Computed values

Formula & Space group & Case & Method & Remark & Result \\
\hline
α-cristobalite SiO₂(101) surface with a single-silanol density of 4.9 nm⁻² & - & reaction O-H* + Hf(NEtMe)4 → O-Hf(NEtMe)3* + HNEtMe (first ligand exchange), A = 1.63 nm² per surface cell & RPBE//r2SCAN+rVV10 & r2SCAN+rVV10 missed its lab check on barriers; a barrierless path may exist; a lower path may exist & transition-state energy relative to the adsorbed state 0.13 eV; TS energy vs. separated reactants 0.64 eV \\
AlMe2Cl adsorbed on bare tetragonal W2N(001), of the β-Mo2N type & - & coverage 0.68 per nm², intact & rev-vdW-DF2 & the same calculation in r2SCAN+rVV10 missed its lab check; the surface is metastable, as it has a lower form & adsorption energy relative to ½ [AlMe2Cl]2 -2.13 eV \\
gas-phase ion-pair formation e⁻ + pyridazine → C4H3N2⁺ (SMILES [c]1ccnnc1) + H⁻ + e⁻ & - & - & B2GP-PLYP-D3(BJ)//ωB97X-D3(BJ) & not checked against measurements & 0 K thermochemical limit for the reaction 12.65 eV \\
amorphous HfO₂ surface with an F coverage of 6.7 nm⁻² & - & reaction Hf* + 4 F* + 4 H2(g) → Hf vacancy + HfH4(g) + 4 HF(g) at a top Hf atom (originally bonded to 5 F and 1 O), surface area of 1.19 nm² per cell & ωB97M-V//r2SCAN+rVV10 & r2SCAN+rVV10 missed its lab check on which materials etch; one patch of a glass that a learned potential made; the surface is metastable, as it has a lower form & overall reaction energy per removed atom 13.50 eV \\
baddeleyite (ZrO₂) & - & Hᵢ-N_{O} pair, charge +1, spin 1/2, on the O site with 3 Zr at a mean 2.09 Å, about C1 symmetry, nucleus: O with 3 Zr at 2.05 to 2.20 Å, 2.64 Å from the atom with the most spin & PBEsol on HSE06 geometries & this charge is never the stable one & isotropic ¹⁷O hyperfine constant A_iso -13.7 MHz; ¹⁷O dipolar hyperfine coupling T (A∥ = a_iso + 2T) -13.5 MHz; Voronoi spin population of the atom 0.086 electrons \\
monoclinic Ga₂O₃ & - & Fe_{Ga} center, charge +1, spin 2, on the Ga site with 6 O at a mean 2.00 Å, about C1 symmetry, nucleus: O with 1 Fe at 1.84 Å and 2 Ga at 1.90 to 2.06 Å, 1.84 Å from the atom with the most spin & DD-PBE0 on HSE06 geometries & the ground state is unsure & isotropic ¹⁷O hyperfine constant A_iso -7.11 MHz; ¹⁷O dipolar hyperfine coupling T (A∥ = a_iso + 2T) 4.35 MHz; e²qQ/h for ¹⁷O 6.05 MHz; Voronoi spin population of the atom 0.029 electrons \\
GeAsSe & Pnna & interstitial W & hybrid DFT (HSE06) & this charge state isn't settled & nearest-neighbor W-Se distance (charge state +4) 2.41 Å; nearest-neighbor W-As distance (charge state +2) 2.35 Å; nearest-neighbor W-As distance (charge state +1) 2.38 Å; nearest-neighbor W-Ge distance (charge state 0) 2.46 Å; nearest-neighbor W-Se distance (charge state -1) 2.24 Å; nearest-neighbor W-Se distance (charge state -2) 2.26 Å \\
Ni2Si & Pnma & (111) surface, outer planes as cut: Ni/Ni/Ni/Ni at depths of 0.0/0.2/0.3/0.5 Å, axes: 5.0 × 3.7 × 7.0 Å & r2SCAN+rVV10//rev-vdW-DF2 & not checked against measurements & E_surf (at mid-range chemical potentials) 2.89 J m-2 \\
β-phase Si₃N₄ (0001) surface functionalized with OH at 6.0 groups/nm² and NH at 6.0 groups/nm² & - & etch step (*N)2(*NH)Si(OH) + HCl(g) → (*N)(*NH)SiCl(OH) + *NH (HCl breaking the Si-N back bond (to *N)), simulation cell of 1.50 nm² & r2SCAN+rVV10 & one edge is a state of the slab's back; the surface is metastable, as it has a lower form & HOMO level of the slab before the etch step (E_vac = 0) -6.62 eV; slab LUMO energy vs. vacuum before the reaction step -1.99 eV \\
an isolated pair of neutral Si and La atoms & - & lowest electronic state found, head-on collision, by centre-of-mass energy & scalar-relativistic Hartree-Fock & not checked against measurements & minimum approach distance at an energy of 1 eV 2.090 Å; minimum approach distance at an energy of 3 eV 1.944 Å; minimum approach distance at an energy of 10 eV 1.696 Å; minimum approach distance at an energy of 30 eV 1.434 Å; minimum approach distance at an energy of 100 eV 1.123 Å; minimum approach distance at an energy of 300 eV 0.817 Å \\
gallium zinc oxide (amorphous, 2 Ga per 1 Zn) & - & O atom (bonded to 3 Ga at 1.86 to 1.91 Å) (the lower in coupling of 2 such), non-defective cell, melt-quench realization 2 & DFT (r2SCAN) & such values missed their lab check; a learned potential made the glass & ¹⁷O quadrupole coupling constant (C_Q) 5.28 MHz; electric-field-gradient (EFG) asymmetry η 0.41 \\
aqueous cleavage of the Si-O bond of Si(CH3)3-OSi(OH)3 (a cluster model of a silylated oxide or low-k film) by water (helped by H2SO4) & - & 3 additional explicit water molecules, 1 M preassociated etchant, direct pathway without adduct formation & LC-ωPBE-D3(BJ)/SMD//B3LYP-D4 & this method missed its lab check; the change with temperature is unreliable & log10 of the Eyring rate constant per bond (s⁻¹) at 80 °C and 1 M preassociated etchant -1.7; log10 of the Eyring rate constant per bond (s⁻¹) at 160 °C and 1 M preassociated etchant -0.7 \\
slab model of the monoclinic Hf₀.₅Zr₀.₅O₂ (1̄11) surface (P21/c, free-standing, 2 cation layers) & - & Hf planes alternating with Zr planes, H₂O coverage: 4 per 44 Å² cell on each face & r2SCAN+rVV10 & not checked against measurements & bond length averaged over cation layer 1 as counted from each of the two surfaces 2.141 Å \\
cubic RuAl & Pm3̄m & under uniaxial compression along [110], all other stress components relaxed & DFT-PBEsol & - & compressive Cauchy stress at a compressive strain of 0.8% 2.44 GPa; compressive Cauchy stress at a compressive strain of 2% 6.23 GPa; compressive Cauchy stress at a compressive strain of 4% 12.8 GPa; compressive Cauchy stress at a compressive strain of 6% 19.7 GPa; compressive Cauchy stress at a compressive strain of 8% 26.2 GPa; compressive Cauchy stress at a compressive strain of 10% 31.5 GPa \\
Ge(100)-(2×1), with one OH and one H on each dimer, and every OH on the same side of the row & - & band of the Ge-H stretch of GeH bonded to three Ge (3 modes per cell) at the reacting site before the step O-H* + HfCl4 → O-HfCl3* + HCl, 1.3 nm² cell & DFT-PBEsol & not checked against measurements; rough, from few k-points & I_IR per cell (in-plane, x + y) 110 km/mol \\
InGaZnO4 (R3m) with Zr on 11.1% of the Ga sites (1.4×10²¹ cm⁻³) & - & crystal with Ga and Zn in separate layers, periodic array of neutral dopants, at the undoped r2SCAN lattice, no spin-orbit coupling & LAK on r2SCAN geometries & not checked against measurements & impurity potential seen by electrons 1.51 eV from E_C at a crystal momentum transfer of 0.73 Å⁻¹ (rms matrix element × V_cell) 48 eV Å³ \\
gas-phase dissociation BH2(vinyl)⁺ → BH(vinyl) + H⁺ & - & - & ωB97M-V//ωB97X-D3(BJ) & not checked against measurements & fragmentation energy at 0 K 7.97 eV \\
AlN(0001) with 75% NH₂ and 25% NH₃ on the top-layer Al sites & - & C atom (bonded to 3 H and Al; one of 2 alike) of intact adsorbed AlMe2Cl, surface coverage 1.00 nm⁻² & PBEsol ΔSCF on r2SCAN+rVV10 geometries & its lab check passed, but had no case like this; the slab has an unscreened polarization field; the slab's own field lowers the top's lines by roughly 0.55 eV against the substrate's & carbon 1s ionisation energy referred to the adsorbate-free surface's vacuum level after calibration against a single measured line 287.19 eV \\
HF adsorbed on bare amorphous InGaZnO4 & - & coverage 0.86 per nm², reacted: split into F (on In and Zn) and H (on O), 1 F-H bond opened & r2SCAN+rVV10 & not checked against measurements; one small patch, and a learned potential made the glass; other products may be lower & adsorption energy with surface reaction, referenced to the gas-phase molecule (exothermic negative) -1.96 eV \\
electron-induced fragmentation of gas-phase NCl into Cl⁺, a neutral nitrogen atom and 2 outgoing electrons & - & - & r2SCAN-D4//ωB97X-D3(BJ) & not checked against measurements & 0 K thermochemical limit for the reaction 16.04 eV \\
low-k organosilicate glass (SiCOH) with a 2:3 CH3:Si ratio (Si₂₇C₁₈O₄₅H₅₄ supercell) & - & reaction Si-O + H2O → Si-OH + H-O of one molecule with one Si-O bond, at one typical 1.61 Å bond of the attacked SiO4 unit, leaving O shared by 2 Si with a bond angle of 145°, molecule adjacent prior to reaction & r2SCAN+rVV10 & the glass is a bond-switching model & Si–O distance (attacked atom to leaving atom) 1.61 Å; Si–O distance (attacked atom to the molecule's O) 3.84 Å; O–H distance (O from the molecule, H the transferred atom) 0.97 Å; distance between the leaving O and the transferred H 4.14 Å \\
hydroxylated rutile SnO2(110), with 4.7 terminal OH and 4.7 bridging OH per nm², after replacing 9.3 OH per nm² by F & - & removal of one surface atom as SnF4(g), surface area of 1.29 nm² per cell & rev-vdW-DF2//r2SCAN+rVV10 & not checked against measurements; an upper bound; sensitive to the slab's thickness & removal energy at the easiest site found, with any ligands taken from the surface 5.96 eV \\
La-substituted Al₀.₈₃Sc₀.₁₇N in the layered hexagonal phase, kept flat, with La at 12.5% cation-site occupancy & - & zero stress, one Al₃₄Sc₈La₆N₄₈ special quasirandom structure (SQS) & r2SCAN+rVV10 & - & mean Bader net atomic charge on aluminum 2.50 e; mean Bader net atomic charge on lanthanum 1.78 e; mean Bader net atomic charge on scandium 1.88 e; mean Bader net atomic charge on nitrogen -2.30 e \\
substitutional S on the Al site at the Σ3 (112)[11̄0] symmetric tilt grain boundary of CsCl-type NiAl & - & Al substitutional site, 3.6 Å off the boundary plane, 1 solute/0.80 nm² & DFT (r2SCAN) & not checked against measurements & bulk-to-segregation-site energy difference for the solute, substitutional in bulk NiAl as reference (negative = exothermic segregation) -0.01 eV \\
the third transition state in the aqueous cleavage of the Si-N bond of Si(NH2)(OH)2-NHSiH3 (a cluster model of silicon nitride) by water (helped by H3PO4) & - & 3 further explicit waters, etchant at 1 mol/L, associative path; at this point: H transfer & ωB97M-V/SMD//B3LYP-D4 & - & Wiberg bond order (WBO) of the silicon–nitrogen bond to the leaving group 0.61; IAO charge on the central Si atom 1.82 e; IAO atomic charge on the departing N atom -1.08 e \\
Langmuir–Hinshelwood reaction between MoNBr₃* and H* giving MoNBr₂* and HBr* on Mo/N-terminated beta-Mo₂N(001) & - & - & RPBE//rev-vdW-DF2 & this method puts whole depositions too far uphill & reaction energy for separately adsorbed reactants and products 1.89 eV \\
BHOC(CH₃)(CHC(CH₃)(O))* → BOC(CH₃)(CHC(CH₃)(O))* + H* on Cu(111) & - & - & r2SCAN+rVV10//rev-vdW-DF2 & not checked against measurements & reaction energy for separately adsorbed reactants and products -0.01 eV \\
h-BN-like bulk AlN (layers kept flat) with 2.08% cation-site Be and 2.08% anion-site O substitution & - & zero stress, one Al₄₇BeN₄₇O special quasirandom structure (SQS) & DFT (r2SCAN) & not checked against measurements & a-axis length 3.289 Å; c 4.134 Å \\
gas-phase reaction Sr(mmp)2 → Sr(mmp) + mmp & - & mmp: 1-methoxy-2-methyl-2-propoxo & a collision-limit estimate on r2SCAN-D4//PBE0-D3(BJ) & not checked against measurements & upper limit of log10 k∞ (k∞ in s⁻¹) at 200 °C -24.2; upper limit of log10 k∞ (k∞ in s⁻¹) at 300 °C -16.4; upper limit of log10 k∞ (k∞ in s⁻¹) at 400 °C -10.8 \\
gas-phase reaction ZnCl(dmae) → ZnCl + dmae & - & dmae: 2-dimethylaminoethoxo & ωB97M-V//PBE0-D3(BJ) & not checked against measurements; unsure, as CCSD(T) disagrees & ΔH_diss(298 K) of the bond 410.9 kJ mol⁻¹; ΔG (298 K, 1 bar) 357 kJ mol⁻¹; ΔG (500 K, 1 bar) 319 kJ mol⁻¹; ΔG (700 K, 1 bar) 281 kJ mol⁻¹ \\
hexagonal Ru & P6₃/mmc & unsupported 2.35-nm-thick nanosheet with (101̄0) faces, made, atomic layers: 20, termination: Ru (both surfaces), as-cut outer layer spacing: 0.78 Å & RPBE on rescaled r2SCAN geometries & not checked against measurements & formation energy per atom relative to the parent bulk crystal at 0 K 0.201 eV atom⁻¹; (E − E_bulk)/A at 0 K (A the nominal surface area) 2.73 J m-2 \\
the gas-phase dissociative ionization e⁻ + Ni(CO)(N2) → Ni(CO) + N2⁺ + 2 e⁻ & - & - & ωB97M-V//ωB97X-D3(BJ) & not checked against measurements & 0 K thermochemical limit for the reaction 16.98 eV \\